Simulation summary

rMS-RPBEl run on BaMgAu (space group P-62m, no. 189), (10-10) face, 14.0-Å-thick slab finished: average DOS within approximately ±0.2 eV of the Fermi level = 0.756 states/eV per atom
HSE06 run on L21 Rh2NiSn, (110) face, 4.3-Å-thick slab finished: average DOS within approximately ±0.2 eV of the Fermi level = 0.261 states/eV per atom, degree of spin polarisation around EF = 4.65 %, maximum local spin moment = 1.435 μB